chalcopyrite AgGaS2 (I-42d), (110) surface, 6.0 Å film; HSE06@PBE; E_vac − E_CBM 4.1 eV
2H-AsGa, (10-10) surface, 3.4 Å film; r2SCAN meta-GGA; E_vac − E_CBM 3.4 eV; vs measured: AsGa (F-43m): electron affinity 4.05 eV (revised for more recent band gap values)
monoclinic AsIn6P3Sb2 (Cm, monoclinic), (010) surface, 6.5 Å film; DFT (PBEsol); E_vac − E_CBM 4.6 eV
monoclinic ordered W0.5Mo0.5Se2 (Pm, monoclinic), nanosheet, 2 layers; PBE+D3(BJ) (remark: doubtful); E_vac − E_CBM 3.8 eV
PtPdSe4 (P21/c), (001) surface, 5.9 Å film; DFT (PBEsol); E_vac − E_CBM 4.2 eV
orthorhombic ordered GeS0.5Se0.5 (Pmc21, orthorhombic), nanosheet, 2 layers; HSE06@PBE (remark: doubtful); E_vac − E_CBM 3.4 eV
YInAl2N4 (R3m), (11-20) surface, 7.8 Å film; DFT (PBEsol); E_vac − E_CBM 3.2 eV
trigonal InO3Sc (P3m1, trigonal), (11-20) surface, 10.1 Å film; r2SCAN meta-GGA; E_vac − E_CBM 2.3 eV
trigonal ordered AlP0.5As0.5 (P3m1, trigonal), (11-20) surface, 11.9 Å film; DFT (PBE); E_vac − E_CBM 3.9 eV
orthorhombic As2GaIn2N (Imm2, orthorhombic), (100) surface, 5.8 Å film; PBE+D4; E_vac − E_CBM 4.2 eV
P-AuBr, nanosheet, 2 layers; PBE+D3(BJ); E_vac − E_CBM 3.6 eV
rhombohedral ordered Mg0.5Zn0.5O (R-3m, rhombohedral), (11-20) surface, 9.0 Å film; PBE0@PBE; E_vac − E_CBM 3.1 eV
cubic InN, (110) surface, 8.8 Å film; revPBE+D3(BJ); E_vac − E_CBM 4.5 eV; vs measured: InN (P63mc): electron affinity 5.8 eV (approximate value)
quartz (O2Si) (P3221, trigonal), (0001) surface, 7.3 Å film; DFT (PBE); E_vac − E_CBM 4.7 eV; vs measured: O2Si (amorphous): electron affinity 0.9 eV (298 K)
trigonal ordered In0.5Ga0.5P (P3m1, trigonal), (11-20) surface, 4.0 Å film; DFT (PBEsol); E_vac − E_CBM 3.8 eV
hexagonal-diamond Ge (P63/mmc), (10-10) surface, 6.9 Å film, hydrogen-capped; DFT (PBEsol); E_vac − E_CBM 3.6 eV
SnPtSe4 (P2/m), sheet, 1 layer; rVV10; E_vac − E_CBM 4.8 eV
zinc-blende AlSb, (110) surface, 17.6 Å film; r2SCAN meta-GGA; E_vac − E_CBM 4.1 eV; vs measured: electron affinity 3.65 eV (single crystal, (110) face, photoelectric threshold minus gap)
monoclinic AlNbO4, (100) surface, 17.4 Å film; DFT (PBEsol); E_vac − E_CBM 4.5 eV
MgO3Ti, nitrogen incorporated on the oxygen sublattice in a sheet, 1 in 18; WC (remark: doubtful); E_vac − E_CBM 3.8 eV
HfZr2SnS8 (Cm), sheet, 1 layer; PBE+D3(BJ); E_vac − E_CBM 5.6 eV
monoclinic ordered Ga0.5Al0.5N (Cm, monoclinic), (010) surface, 4.7 Å film; HSE06@PBE; E_vac − E_CBM 3.4 eV
orthorhombic As3Ga2In (Imm2, orthorhombic), (100) surface, 8.1 Å film; DFT-LDA; E_vac − E_CBM 4.2 eV
alpha-Li2O, (111) surface, 10.6 Å film; HSE06@PBE; E_vac − E_CBM 0.9 eV